amorphous InGaZnO₄ with a low mass density of 5.53 g cm⁻³, Zn atom (bonded to 4 O; to 5 O without the defect; 2.18 Å from the defect) at an O vacancy (charge 0; the missing O was bonded to 1 In, 1 Ga and 2 Zn; nearest metals In at 1.9 Å, Zn at 2.0 Å, Zn at 2.2 Å, Ga at 2.3 Å and Zn at 3.6 Å) | HSE06 on r2SCAN geometries (remark: such values missed their lab check; a learned potential made the glass; the sign means little, as η is near 1) | quadrupole coupling C_Q of ⁶⁷Zn -15.0 MHz